First-principles data

bimolecular gas-phase addition step BH3 + MoO2Cl2 → MoH(O)(BH2O)Cl2 | ωB97M-V//ωB97X-D3(BJ) | Eckart tunnelling correction κ for the highest-energy TS at 100 °C 1 | Eckart tunnelling correction κ for the highest-energy TS at 200 °C 1 | Eckart tunnelling correction κ for the highest-energy TS at 300 °C 1 | Eckart tunnelling correction κ for the highest-energy TS at 400 °C 1
single tin atom substituted into the ruthenium lattice 0.7 Å beneath the (10-10) face, tin relaxes away from the ideal site | rev-vdW-DF2 (remark: this method missed its lab check on pure metals) | E_f(Sn_Ru) with μ_Sn from solid α-Sn and μ_Ru from solid Ru -1.33 eV | impurity segregation energy, E(this site) − E(same site type 4.6 Å deep) -2.16 eV
SiO2 on Si(001) under 1.5% biaxial tension, Si atom (bonded to 3 Si at 2.37 to 2.44 Å; 0.0 Å from the defect's centre; 0.9 Å into the Si from the interface) at a Si dangling bond (backed by three Si) (charge 0; spin moment 1 μB; 0.9 Å into the Si from the interface) in a stack | HSE06 (remark: one small model of the interface) | IAO partial charge on Si in the ground state -0.02 e
one Rh adatom on free-standing monolayer 1H-MoS2 with two S vacancies, one per face at the closest possible separation, under 2% biaxial tensile strain, saddle-point geometry for through-sheet diffusion | r²SCAN+rVV10 | distance from the sheet's mid-plane 0.00 Å | q_Bader(Rh) -0.61 e | Rh magnetic moment (Hirshfeld) 0.06 μ_B | net spin moment 1 μ_B | minimum Rh–Mo distance 2.29 Å | E_def of the sheet 2.86 eV